Simulation summary

crystal; method; remark; reaction energy (each species adsorbed separately) [eV]
breakdown of CHCCHCH(O)CC already adsorbed on rhodium (100) into CHCCHCHO* and C2*; rev-vdW-DF2; not checked against measurements; 0.10
the reaction CHCF2* → CCF2* + H* on Ir(100); rev-vdW-DF2; not checked against measurements; -0.29
reaction Al(CH3)(Cp)* → Al(Cp)* + CH3* on Al/Ru-terminated RuAl(110); r2SCAN+rVV10//rev-vdW-DF2; "this method puts whole depositions too far uphill; an adsorbate's ring lies on the surface, and has nearly left its metal; the slab's lower magnetic state isn't used"; 0.32